Computed values

formula & space group & system & functional & result & experiment \\
\hline
SiC & R3m & neutral C vacancy, under +2% of biaxial strain in the (111) plane, 54-atom cell, C-rich & MACE-MPA-0+D3(BJ) (machine-learned potential) & defect formation energy 3.31 eV & - \\
CuAl (110) surface & P4/mmm & 8.2 Å slab & PBE & calculated band gap 0.00 eV & bulk CuAl (C2/m): band gap = 0 eV (metallic, no gap) \\
PbSnBr4 & - & two-dimensional (2D) nanosheet & HSEsol & calculated band gap 2.95 eV & - \\
GeTiO3 & - & Bi_Ge in a sheet, 1/6 substitution & PBEsol & substitution energy 1.31 eV & - \\